Ti5Zn3 (space group P4/mmm)
functional: r²SCAN
number of electrons in occupied 3d states per Ti atom: 3.1
Ti 3d-band center vs. E<sub>F</sub> (occupied states): -1.45 eV
number of electrons in occupied 3d states per Zn atom: 9.9
Zn 3d-band center vs. E<sub>F</sub> (occupied states): -7.35 eV

sodium yttrium sulfide (space group #166)
functional: r²SCAN
number of electrons in occupied 4d states per Y atom: 1.7
number of electrons in occupied 3p states per S atom: 4.9
DOS-weighted average of E − E<sub>VBM</sub> over occupied S 3p states: -1.50 eV

Sn<sub>3</sub>InPt<sub>2</sub>Ba<sub>2</sub> (space group #8)
functional: r²SCAN
number of electrons in occupied 5p states per Ba atom: 6.0
Ba 5p-band center vs. E<sub>F</sub> (occupied states): -14.01 eV
number of electrons in occupied 5d states per Pt atom: 9.1
Pt 5d-band center vs. E<sub>F</sub> (occupied states): -3.39 eV
number of electrons in occupied 5s states per In atom: 1.4
In 5s-band center vs. E<sub>F</sub> (occupied states): -5.30 eV

AgCd2InSe4 (space group I-42m)
functional: r2SCAN+rVV10
number of electrons in occupied 5p states per In atom: 1.6
number of electrons in occupied 4p states per Se atom: 4.9
DOS-weighted average of E − E<sub>VBM</sub> over occupied Se 4p states: -2.47 eV

CuCsAsO<sub>4</sub> (space group #12)
functional: r2SCAN+U
number of electrons in occupied 4p states per As atom: 1.2
DOS-weighted average of E − E<sub>VBM</sub> over occupied As 4p states: -4.59 eV
number of electrons in occupied 2p states per O atom: 5.1
DOS-weighted average of E − E<sub>VBM</sub> over occupied O 2p states: -2.43 eV

C<sub>12</sub>H<sub>8</sub>CdN<sub>8</sub> (space group #15)
functional: r2SCAN+rVV10
number of electrons in occupied 4d states per Cd atom: 10
DOS-weighted average of E − E<sub>VBM</sub> over occupied Cd 4d states: -6.90 eV
number of electrons in occupied 2p states per C atom: 2.7
DOS-weighted average of E − E<sub>VBM</sub> over occupied C 2p states: -5.28 eV
number of electrons in occupied 2p states per N atom: 3.4
DOS-weighted average of E − E<sub>VBM</sub> over occupied N 2p states: -4.36 eV

Tl<sub>6</sub>PoO<sub>6</sub> (space group #148)
functional: r²SCAN
number of electrons in occupied 6s states per Tl atom: 1.7
DOS-weighted average of E − E<sub>VBM</sub> over occupied Tl 6s states: -3.50 eV
number of electrons in occupied 6p states per Tl atom: 0.8
DOS-weighted average of E − E<sub>VBM</sub> over occupied Tl 6p states: -2.81 eV
number of electrons in occupied 6p states per Po atom: 1.4
DOS-weighted average of E − E<sub>VBM</sub> over occupied Po 6p states: -4.65 eV

YLa<sub>3</sub>K<sub>4</sub>Te<sub>8</sub> (space group #166)
functional: r2SCAN+rVV10
number of electrons in occupied 5s states per Te atom: 1.7
DOS-weighted average of E − E<sub>VBM</sub> over occupied Te 5s states: -9.72 eV
number of electrons in occupied 5p states per Te atom: 4.8
DOS-weighted average of E − E<sub>VBM</sub> over occupied Te 5p states: -1.32 eV

InCoSc<sub>2</sub> (space group #123)
functional: r²SCAN
number of electrons in occupied 5p states per In atom: 2.6
In 5p-band center vs. E<sub>F</sub> (occupied states): -2.55 eV

Mn2Pd2Au5 (space group Cc)
functional: r²SCAN
number of electrons in occupied 3d states per Mn atom: 5.4
Mn 3d-band center vs. E<sub>F</sub> (occupied states): -3.58 eV
number of electrons in occupied 4d states per Pd atom: 9.5
Pd 4d-band center vs. E<sub>F</sub> (occupied states): -2.67 eV
number of electrons in occupied 5d states per Au atom: 9.7
Au 5d-band center vs. E<sub>F</sub> (occupied states): -4.73 eV

ZnCu<sub>5</sub>La<sub>2</sub> (space group #63)
functional: r²SCAN
number of electrons in occupied 5d states per La atom: 2.6
La 5d-band center vs. E<sub>F</sub> (occupied states): -2.37 eV
number of electrons in occupied 4f states per La atom: 0.2
La 4f-band center vs. E<sub>F</sub> (occupied states): -1.86 eV
number of electrons in occupied 3d states per Cu atom: 9.7
Cu 3d-band center vs. E<sub>F</sub> (occupied states): -3.11 eV

Cu3Ag2In8 (space group Cmmm)
functional: r²SCAN
number of electrons in occupied 5p states per In atom: 2.1
In 5p-band center vs. E<sub>F</sub> (occupied states): -3.55 eV